First-principles data

Calculations on CuGe$_{12}$Si$_{16}$P$_{3}$ [P1] (carriers: electrons) with HSE06 with spin-orbit coupling where it matters, at 300 K yield a m*$_{DOS}$,e (HSE06) of 0.76 m_0. Calculations on Ca3Cu4Ge4 [Immm] with r2SCAN+rVV10 yield a crystallographic density D$_{x}$ of 5.64 g/cm3, an energy relative to competing phases of 39 meV per atom, an atomization energy per atom of 4.02 eV/atom and a density of states at the Fermi energy of 0.44 per eV per atom. Calculations on MoZr$_{3}$N$_{6}$ [Cmc2$_{1}$] with HSE yield a theoretical minimum direct energy gap of 2.74 eV and a theoretical SOC-corrected band gap of 2.45 eV. With r²SCAN, we obtain for V$_{3}$Ca$_{5}$O$_{12}$ [Pnma] (remark: the magnetic order is undecided) a net magnetization of 0.1 μ_B/atom.